compound, system, method, remark, "segregation energy ΔE_seg (zero for Y at the film centre, negative = more stable) [eV per Y]"
unsupported 6-cation-layer Hf0.5Zr0.5O2 (-111) slab cleaved from the monoclinic P21/c phase, "Hf and Zr in alternate planes, bare, doped with 1 Y for Hf and 1 interstitial H per 44 Å² cell, dopants in the second cation layer", one-shot HSE06 on r2SCAN+rVV10 orbitals and geometries, the same calculation in r2SCAN+rVV10 missed its lab check, 0.023
a free-standing (001) film of 6 cation layers cut from monoclinic (P21/c) ZrO2, "2×1 cell, bare, doped with 2 Y for Zr and 1 O vacancy per 54 Å² cell, dopants in the second cation layer", LDA on r2SCAN+rVV10 geometries, the same calculation in r2SCAN+rVV10 missed its lab check; includes a lasting rearrangement of the host; the doped film is only metastable with the dopants in the middle, -0.443